transition-state theory on r²SCAN+rVV10 predicts that the reaction O-Mn(C5H5)* + NH3 → O-Mn(NH2)* + CpH (co-reactant's ligand exchange; following O-H* + MnCp2 → O-Mn(C5H5)* + CpH; the grafted Mn is bonded to one O and one OH of the surface) on α-cristobalite SiO2(101) with 4.9 single silanols per nm² (1.63 nm² cell) (remark: this method missed its lab check on barriers; the products lie above the transition state; the reference surface isn't in its lowest form) has a log10 of the rate of crossing the barrier in s⁻¹ (from the gas at 1 Torr, per free site, 200 °C) of -0.7, a log10 of the rate of crossing the barrier in s⁻¹ (from the gas at 1 Torr, per free site, 300 °C) of -0.2, a log10 of the rate of crossing the barrier in s⁻¹ (from the gas at 1 Torr, per free site, 400 °C) of 0.2, a log10 of the rate constant of crossing the barrier in s⁻¹ (from the adsorbed state, 100 °C) of -3.5, a log10 of the rate constant of crossing the barrier in s⁻¹ (from the adsorbed state, 200 °C) of -0.2 and a log10 of the rate constant of crossing the barrier in s⁻¹ (from the adsorbed state, 300 °C) of 2.0.